When MgSc4Al6O16 (C2/m) is calculated with r2SCAN, the net magnetization is 0.00 μB per atom.
When Mo₃Re₃Se₂Te₆Tl (#146) is calculated with r²SCAN+rVV10, the net magnetization is 0.00 μB per atom.
When HgNb8P4Se8 (P-6m2) is calculated with r²SCAN+rVV10, the net magnetization is 0.00 μB per atom.
We ran r²SCAN+rVV10 on HgAl2SnS6 (P-4) and found that its net magnetization is 0.00 μB per atom.
We ran r2SCAN on Ba4Al9 (I4/mmm) and found that its net magnetization is 0.00 μB per atom.
When Al₄C₇Hf₂Si₂ (#166) is calculated with r2SCAN, the net magnetization is 0.00 μB per atom.
When Bi₂CdSn (#122) is calculated with r²SCAN+rVV10, the net magnetization is 0.00 μB per atom.
We ran r2SCAN on CaCu3Al2Ta2O12 (Pn-3) and found that its net magnetization is 0.00 μB per atom.